First-principles data

individual CO molecule on an unsupported graphene monolayer containing a single-ring six-vacancy cluster with 6 O_C substitutions on its rim
functional: rev-vdW-DF2 on r²SCAN+rVV10 geometries
remark: r2SCAN+rVV10 missed its lab check on the few such cases measured; partly strain, at r2SCAN+rVV10's lattice constant
saddle-point energy for passage through the sheet, referenced to the gas phase: 0.104 eV
penetration barrier relative to the physisorption minimum: 0.247 eV

one Ne atom on free-standing graphene with a divacancy whose 4 rim atoms are replaced by O
functional: rev-vdW-DF2 on r²SCAN+rVV10 geometries
remark: r2SCAN+rVV10 missed its lab check on the few such cases measured; partly strain, at r2SCAN+rVV10's lattice constant
saddle-point energy for passage through the sheet, referenced to the gas phase: 2.69 eV
penetration barrier relative to the physisorption minimum: 2.73 eV

one Ne atom on free-standing monolayer h-BN with a single N vacancy, the relaxed defect's two sides differ, and one is called the upper
functional: HSE06-D3(BJ) on r²SCAN+rVV10 geometries
remark: r2SCAN+rVV10 missed its lab check on the few such cases measured; partly strain, at r2SCAN+rVV10's lattice constant
saddle-point energy for passage through the sheet, referenced to the gas phase: 6.22 eV
barrier to pass through the sheet from its physisorption well on the upper side: 6.25 eV

one H2O molecule on free-standing monolayer h-BN with a divacancy
functional: RPBE-D3(0) on r²SCAN+rVV10 geometries
remark: r2SCAN+rVV10 missed its lab check on the few such cases measured; bonds of the sheet break open; one such state, which may not be the lowest
energy relative to the free gas (dissociated and chemisorbed): -8.41 eV

one N2 molecule on free-standing monolayer 1H-MoS2 with one Mo vacancy
functional: HSE06-D3(BJ) on r²SCAN+rVV10 geometries
remark: r2SCAN+rVV10 missed its lab check on the few such cases measured; the gas bonds to the opening on its way, and may stay there; partly strain, at r2SCAN+rVV10's lattice constant
saddle-point energy for passage through the sheet, referenced to the gas phase: 3.11 eV
penetration barrier relative to the physisorption minimum: 3.25 eV

one Ar atom on free-standing monolayer h-BN with a four-atom hole (one N and its three neighbours) whose 6 rim atoms each carry one H
functional: RPBE-D3(0) on r²SCAN+rVV10 geometries
remark: r2SCAN+rVV10 missed its lab check on the few such cases measured; partly strain, at r2SCAN+rVV10's lattice constant
saddle-point energy for passage through the sheet, referenced to the gas phase: 1.72 eV
penetration barrier relative to the physisorption minimum: 1.82 eV

one Ne atom on free-standing pristine monolayer 1H-MoS2
functional: HSE06-D3(BJ) on r²SCAN+rVV10 geometries
remark: r2SCAN+rVV10 missed its lab check on the few such cases measured; partly strain, at r2SCAN+rVV10's lattice constant
saddle-point energy for passage through the sheet, referenced to the gas phase: 8.51 eV
penetration barrier relative to the physisorption minimum: 8.56 eV
ΔE‡ (in-pore well → highest point of the path through): 0.001 eV

one He atom on free-standing graphene with a divacancy whose 4 rim atoms are replaced by N
functional: r²SCAN+rVV10
remark: r2SCAN+rVV10 missed its lab check on the few such cases measured
saddle-point energy for passage through the sheet, referenced to the gas phase: 1.68 eV
physisorption energy (negative if bound): -0.019 eV
penetration barrier relative to the physisorption minimum: 1.70 eV

one H2 molecule on free-standing pristine monolayer 1H-TaS2
functional: optB86b-vdW on rev-vdW-DF2 geometries
remark: r2SCAN+rVV10 missed its lab check on the few such cases measured; one such state, which may not be the lowest
energy relative to the free gas (dissociated and chemisorbed): -0.98 eV

atomic neon (one atom) on freestanding 1L 1H-WS$_2$ with one vacancy in the top S sublayer
functional: HSE06-D3(BJ) on r²SCAN+rVV10 geometries
remark: r2SCAN+rVV10 missed its lab check on the few such cases measured; partly strain, at r2SCAN+rVV10's lattice constant
saddle-point energy for passage through the sheet, referenced to the gas phase: 9.50 eV
barrier to pass through the sheet from its physisorption well on the upper side: 9.55 eV

one H2 molecule on free-standing monolayer 1H-WS2 with two S vacancies, one in each face and as close as they can be
functional: HSE06-D3(BJ) on r²SCAN+rVV10 geometries
remark: r2SCAN+rVV10 missed its lab check on the few such cases measured; one such state, which may not be the lowest
energy relative to the free gas (dissociated and chemisorbed): -0.69 eV

one H2 molecule on free-standing monolayer 1H-WSe2 with one Se vacancy in the upper face
functional: rev-vdW-DF2 on r²SCAN+rVV10 geometries
remark: r2SCAN+rVV10 missed its lab check on the few such cases measured; one such state, which may not be the lowest
energy relative to the free gas (dissociated and chemisorbed): -0.48 eV

single Ar atom on free-standing nanoporous graphene (one hexagon of six C atoms removed, 6 pore-edge atoms substituted by N)
functional: rev-vdW-DF2 on r²SCAN+rVV10 geometries
remark: r2SCAN+rVV10 missed its lab check on the few such cases measured; partly strain, at r2SCAN+rVV10's lattice constant
saddle-point energy for passage through the sheet, referenced to the gas phase: 0.74 eV
penetration barrier relative to the physisorption minimum: 0.87 eV